{"formula": "monoclinic HfO2(010) between W(110) electrodes", "case": "W atom (bonded to 1 O at 2.27 Å and 10 W at 2.59 to 3.29 Å; in the electrode's outer plane) in a stack", "xc": "r2SCAN ΔSCF", "remark": "atoms' shifts narrowly missed their lab check; one small model of the interface", "core-level W 4f7/2 binding energy (from the Fermi level, calibrated to one measured line) [eV]": 30.75, "core-level W 4f binding-energy shift (relative to the mean line inside the electrode) [eV]": -0.28}
{"formula": "amorphous Si3N4 film surface with NH2 and NH site densities of 4.3 and 4.3 nm⁻², respectively", "case": "tetrakis(dimethylamido)hafnium adsorbed on a full inhibitor layer of 1,2,4-triazole (bound by triazole + NH2* → C2H2N3* + NH3; 3.4 per nm²), less one molecule per cell,, 1.16 nm² cell, gas at 10 Pa", "xc": "transition-state theory on ωB97M-V//r2SCAN+rVV10", "remark": "not checked against measurements; one patch of a glass that a learned potential made; the slab has a lower form; with estimated vibrations", "log10 of the equilibrium fractional coverage by the intact molecule, ignoring reactions (250 °C)": -3.8}
{"formula": "(Mg, Hf)-codoped w-Al0.75Sc0.25N with Mg on 4.17% and Hf on 4.17% of cation sites", "case": "stress-free, one quasi-random Al32Sc12Hf2Mg2N48 cell", "xc": "hybrid DFT (HSE06)", "remark": "not checked against measurements", "lattice constant a [Å]": 3.257, "lattice constant c [Å]": 5.003}
{"formula": "amorphous Si40C44H60 (SiC:H, [H] = 42 at.%)", "case": "reaction Si-H + H2 → Si-H + H2 of one molecule with one Si-H bond, at one 1.48 Å bond picked as typical, with the attacked Si bonded to H at 1.48, C at 1.85, C at 1.87 and C at 1.89 Å, and the leaving H to 1 Si, at the transition state", "xc": "r2SCAN+rVV10", "remark": "the glass is a bond-switching model; other bonds change too", "Bader charge of the attacked Si [e]": 2.81, "Bader charge of the leaving H [e]": -0.34, "Bader charge of the molecule's attacking H [e]": -0.51, "Bader charge of the transferred H [e]": 0.06}
{"formula": "c-Si", "case": "tungsten interstitial, in its lowest form at each charge", "xc": "hybrid DFT (HSE06)", "isotropic principal value of the elastic dipole (positive if it expands the crystal) (charge 0) [eV]": 1.5}
{"formula": "gas-phase reaction AlCl(OiPr)2 → Al(OiPr)2 + Cl", "xc": "a collision-limit estimate on PBE0-D3(BJ)", "remark": "not checked against measurements", "log10 of an upper bound on the high-pressure rate constant in s⁻¹ (200 °C)": -36.2, "log10 of an upper bound on the high-pressure rate constant in s⁻¹ (300 °C)": -26.9, "log10 of an upper bound on the high-pressure rate constant in s⁻¹ (400 °C)": -20.3}
{"formula": "CF4 adsorbed on an amorphous Al2O3 surface carrying 7.2 F per nm²", "case": "coverage 0.90 per nm², intact", "xc": "r2SCAN+rVV10", "remark": "not checked against measurements; one small patch, and a learned potential made the glass; the surface is metastable, as it has a lower form", "adsorption energy (negative if bound) [eV]": -0.42}
{"formula": "amorphous Ta2O5 with 4.7 OH per nm²", "case": "butanethiol adsorbed, 1.27 nm² cell", "xc": "transition-state theory on r2SCAN+rVV10", "remark": "not checked against measurements; one patch of a glass that a learned potential made; the slab has a lower form", "Arrhenius activation energy of molecular desorption (250 °C) [eV]": 1.14, "log10 of the prefactor of molecular desorption in s⁻¹ (250 °C)": 18.2, "log10 of the rate constant of molecular desorption in s⁻¹ (150 °C)": 4.6, "log10 of the rate constant of molecular desorption in s⁻¹ (250 °C)": 7.2, "log10 of the rate constant of molecular desorption in s⁻¹ (350 °C)": 9.0, "log10 of the rate constant of molecular desorption in s⁻¹ (450 °C)": 10.2}
{"formula": "amorphous 2:3:1 indium-gallium-zinc oxide", "case": "Ga atom (bonded to 5 O; to 4 O without the defect; 3.66 Å from the defect) at interstitial H (charge -1; as H on metal; nearest metals Ga at 1.6 Å, Zn at 1.7 Å, Ga at 2.5 Å, Ga at 3.0 Å and In at 3.0 Å)", "xc": "LAK on r2SCAN geometries", "remark": "such values missed their lab check; a learned potential made the glass; usually not the lowest form at this charge; includes a lasting rearrangement of the glass", "quadrupole coupling C_Q of ⁷¹Ga [MHz]": 27.3}
{"formula": "slab model of the orthorhombic Pca21 HfO2 (010) surface (free-standing, 6 cation layers)", "case": "polar axis c, at -3% biaxial strain, bare", "xc": "r2SCAN+rVV10", "remark": "not checked against measurements", "mean cation Bader charge in cation layer 1 (counted from the surface, mean of both faces) [e]": 2.58, "mean cation Bader charge in cation layer 2 (counted from the surface, mean of both faces) [e]": 2.64, "mean cation Bader charge in cation layer 3 (counted from the surface, mean of both faces) [e]": 2.65}
{"formula": "single Cu adatom on clean GaAs(110)", "xc": "r2SCAN+rVV10", "remark": "this method missed its lab check on metal adatoms; the adatom is metastable, as it's lower once it enters or rearranges the surface", "adsorption energy from the free atom (negative if bound) [eV]": -2.474}
{"formula": "slab model of the orthorhombic Pca21 Hf0.5Zr0.5O2 (101) surface (free-standing, 8 cation layers)", "case": "polar axis c, Hf and Zr in alternate planes, with 1 × (O²⁻ added on the positive face and O²⁻ taken off on the negative face) per 37 Å² cell", "xc": "LDA on r2SCAN+rVV10 geometries", "remark": "not checked against measurements", "energy of the crystal that it was cut from relative to the bulk monoclinic (P21/c) phase [meV per cation]": 43.3}